DFT results

r2SCAN+rVV10 run on C12H2AgCl2N4 [P2/c] finished: mean on site force constant (Ag) = 44 N/m, mean on site force constant (C) = 756 N/m, mean on site force constant (N) = 622 N/m, mean on site force constant (H) = 230 N/m, mean on site force constant (Cl) = 171 N/m
DFT-r2SCAN run on Ba3MgSb2O9 [P-3m1] finished: mean on site force constant (Ba) = 124 N/m, mean on site force constant (Mg) = 128 N/m, mean on site force constant (Sb) = 545 N/m, mean on site force constant (O) = 174 N/m
r2SCAN+rVV10 run on Ba2ZnAs2 [Cmc21] finished: mean on site force constant (Ba) = 67 N/m, mean on site force constant (Zn) = 75 N/m, mean on site force constant (As) = 85 N/m
DFT-r2SCAN run on Na4Ga3Ge3O12(BH4) [P-43n] finished: mean on site force constant (Na) = 54 N/m, mean on site force constant (Ga) = 393 N/m, mean on site force constant (Ge) = 611 N/m, mean on site force constant (H) = 138 N/m, mean on site force constant (B) = 510 N/m, mean on site force constant (O) = 279 N/m